{"formula": "Hf2ZrNbO8", "sg": "Pmm2", "case": "-1% uniaxial strain along [100]", "xc": "r2SCAN", "remark": "doubtful", "average DOS within approximately ±0.4 eV of the Fermi level [states/eV per atom]": 0.257}
{"formula": "Al₂BeP₂S", "sg": "P-6m2", "xc": "PBE", "remark": "without LO-TO splitting", "maximum zone-center phonon frequency (no LO-TO splitting) [cm⁻¹]": 878}